DFT results

According to r2SCAN+rVV10, an unsupported 5-cation-layer HfO₂ (111) slab cleaved from the monoclinic P21/c phase (2 H₂O adsorbed on each surface per 49 Å² cell) (remark: not checked against measurements) has a surface stress along the cell's 7.26 Å edge (positive if tensile) of 4.26 N/m, a surface stress perpendicular to the cell's 7.26 Å edge (positive if tensile) of 0.70 N/m and a magnitude of the shear surface stress along the cell's 7.26 Å edge of 0.83 N/m.